Calculated properties

reaction Mo(PhMe)2(g) + 7 N2H4(g) → Mo(s) + 14 HCN(g) + 15 H2(g) / ωB97M(2) with measured sublimation enthalpies (remark: the same calculation in ωB97M-V missed its lab check) / ΔH_rxn(298 K): 10.59 eV